{"formula": "trigonal Sr₂MnZnO₂SeS", "sg": "P3m1, No. 156", "xc": "HSE06", "formation energy [eV/atom]": -2.0}
{"formula": "hexagonal Zr₆IrBiSb", "sg": "P-62c, No. 190", "xc": "OFR2", "mean density of states in a window of roughly ±0.4 eV centred on EF [states/eV per atom]": 0.812}
{"formula": "hexagonal CaPdP", "sg": "P6₃/mmc, No. 194", "case": "constrained to the SrPdP lattice", "xc": "MACE-MPA-0 (machine-learned potential)", "bulk elastic modulus [GPa]": 49}
{"formula": "tetragonal HfTaGe", "sg": "P4/nmm, No. 129", "xc": "OFR2", "mean atomic volume [Å^3/atom]": 18}
{"formula": "orthorhombic TeSeO₄", "sg": "Pmm2, No. 25", "xc": "TM", "remark": "doubtful: it includes the strain energy of another functional's geometry", "total-energy difference E − E(ordered Pmmn) [meV/atom]": 3.909}
{"formula": "Sn5SSe3Te", "sg": "R3m", "case": "at 1 GPa", "xc": "PBEsol", "volumetric change [%]": -1.749}
{"formula": "Li7Cu", "sg": "Fmmm", "xc": "vdW-DF2", "mean density of states in a window of roughly ±0.2 eV centred on EF [states/eV per atom]": 0.439}
{"formula": "A-type Y2O3", "sg": "P-3m1", "xc": "G0W0+BSE", "index of refraction at 589 nm (excitons included)": 2.114, "lab value": "Y2O3 (Ia-3): refractive index 1.87 (at 5000 nm)"}